At the PET-OMat-S (machine-learned potential) level, tetragonal BGaP2 in P-4m2, No. 115 (remark: without LO-TO splitting) shows a highest zone-center phonon of 662 cm-1. According to r²SCAN, HfZrTi2Ni4Ge4 in Pm (+3.38% shear strain between [010] and [001]) (remark: without LO-TO splitting) has a highest zone-center phonon of 294 cm-1. According to PET-OMat-S (machine-learned potential), tetragonal FeMnRu4Ta2 in I4/mmm, No. 139 (remark: without LO-TO splitting) has a highest zone-center phonon of 248 cm-1. At the r²SCAN level, trigonal Cs2F6Pd in P-3m1, No. 164 (at 20 GPa) (remark: without LO-TO splitting) shows a highest zone-center phonon of 647 cm-1. At the PET-OMat-S (machine-learned potential) level, monoclinic Ti5W in C2/m, No. 12 (remark: without LO-TO splitting) shows a highest zone-center phonon of 235 cm-1. At the r²SCAN level, hexagonal InPt5 in P-62m, No. 189 (remark: without LO-TO splitting) shows a highest zone-center phonon of 175 cm-1. According to PBEsol, Cs2LiAlCl6 in Fm-3m (at 1 GPa) (remark: without LO-TO splitting) has a highest zone-center phonon of 346 cm-1. At the AM05 level, antiperovskite Sr3SnO in Pm-3m (+1.6% uniaxial strain along [001], other dimensions held) (remark: without LO-TO splitting) shows a highest zone-center phonon of 242 cm-1. According to PBEsol, Al4PAsSb2 in Pmm2 (remark: without LO-TO splitting) has a highest zone-center phonon of 390 cm-1. At the MACE-MPA-0 (machine-learned potential) level, LuGa2AlO6 in R-3 (remark: without LO-TO splitting) shows a highest zone-center phonon of 650 cm-1. According to MACE-MPA-0 (machine-learned potential), rhombohedral KNaSe in R-3m, No. 166 (remark: without LO-TO splitting) has a highest zone-center phonon of 184 cm-1. At the r2SCAN+D3(BJ) level, trigonal Pt3Se4Te2 in P3m1, No. 156 (at 1 GPa) (remark: without LO-TO splitting) shows a highest zone-center phonon of 218 cm-1.